DFT (LDA) run on Li2HOCl (space group P4mm), sheet, 1 monolayer (remark: doubtful) finished: ionization potential = 8.7 eV
DFT-r2SCAN run on Co2MoTi3Si3 (010) surface (space group Amm2), film 5.4 angstroms in thickness finished: net moment = 0.3 μB per atom
DFT-PBEsol run on ZnCuF5 (space group C2/c), point defect v(F)^0 (site 1 of 3), 28-atom host supercell (remark: not the ground state; doubtful: the moment doesn't fit the electron count, so bands are partly filled on this k-mesh) finished: density of states within about 0.4 eV of the Fermi level = 0.240 states/eV per atom, spin polarisation near the Fermi level = -9.82 %, net spin moment of the cell = 4.478 μB, largest spin moment on one atom = 1.032 μB
DFT-r2SCAN run on Al2GaAs2Sb (010) surface (space group Imm2), film 18.5 angstroms in thickness finished: electron affinity = 4.0 eV
PBEsol+DMFT run on Fe2B (space group I4/mcm) finished: largest lasting moment of a d shell in the paramagnet = 0.872 μB, largest instantaneous moment of a d shell = 1.929 μB
DFT-PBEsol run on Co6FeMn5 (space group Cmmm) finished: longitudinal speed of sound in a polycrystal = 6.656 km/s, transverse speed of sound in a polycrystal = 3.672 km/s, elastic Debye temperature = 546.2 K
PBEsol+DMFT run on Au4Nb (space group R-3m) finished: calculated band gap = 0.0 eV
MACE-MPA-0 (machine-learned potential) run on MgNiSn2 (space group Cmmm), Fe substituting for Ni, 1 in 9 finished: substitution energy = 0.9 eV
HISS run on InAg2 (010) surface (space group Pnma), film 4.2 angstroms in thickness (remark: doubtful: it includes the strain energy of another functional's geometry) finished: surface energy = 0.8 J/m²
PET-OMAD-S (machine-learned potential) run on ZnPt2SrGe (100) surface (space group I-4m2), film 4.3 angstroms in thickness finished: surface energy = 1.0 J/m²
DFT-HSE06 run on pyrite-type iron ditelluride (001) surface (space group Pa-3), film 15.4 angstroms in thickness finished: calculated band gap = 1.2 eV [measured: bulk FeTe2 (Pnnm): band gap 0.92 eV (thermal gap)]
PET-MAD-S 1.6 (machine-learned potential) run on WAs2 (tungsten diarsenide) (space group C2/m) finished: volume = 17 Å³ per atom
DFT-r2SCAN run on Ga2Ni4Sr (space group I4/mcm) finished: energy of formation = -0.3 eV per atom
DFT-HSE06 run on Au2PtMg3 (101) surface (space group P4/mmm), film 12.1 angstroms in thickness (remark: doubtful: it includes the strain energy of another functional's geometry) finished: surface energy = 1.2 J/m²
DFT-PBEsol run on PbSr4O5 (space group I4), point defect Pb(Sr)^0, 30-atom host supercell finished: calculated widest gap near the Fermi level = 2.578 eV, calculated gap between filled and empty levels = 2.578 eV
DFT-PBEsol run on Ga2AuPd2 (space group P4/mbm), point defect Cd(Au), 1 of 6 replaced finished: substitution energy = -0.2 eV
DFT-HSE06 run on B19 RhMo (100) surface, film 11.0 angstroms in thickness finished: density of states within about 0.2 eV of the Fermi level = 0.666 states/eV per atom
optB86b-vdW run on Sr2ZnPAs (space group Cmc21), (110) surface, 16.3 Å film finished: ionization potential = 3.0 eV
DFT-r2SCAN run on chalcopyrite-type CuPN2, point defect Ru(Cu), 1 of 8 replaced finished: net spin moment of the cell = 3 μB, largest spin moment on one atom = 1.846 μB
DFT-r2SCAN run on V2NAs (space group P63/mmc), point defect Sn(V), 1 of 16 replaced finished: substitution energy = 5.6 eV
DFT-r2SCAN run on Ga2CuHf6 (space group P-62m), point defect Ge(Ga), 1 of 6 replaced finished: density of states within about 0.4 eV of the Fermi level = 0.817 states/eV per atom
HSEsol+SOC run on TaNO (100) surface (space group I41md), film 7.8 angstroms in thickness finished: ionization potential = 7.2 eV
DFT (LDA) run on WSTe (space group P-6m2), point defect Cl(Te), 1 of 8 replaced (remark: doubtful: it includes the strain energy of another functional's geometry) finished: substitution energy = -0.9 eV
r²SCAN+D3(BJ) run on ordered GaTe0.5Se0.5 (space group P3m1), sheet, 2 layers thick finished: mean distance to the nearest neighbour = 2.497 Å, height between the outermost atoms = 13.11 Å, mean spacing of the layers = 8.272 Å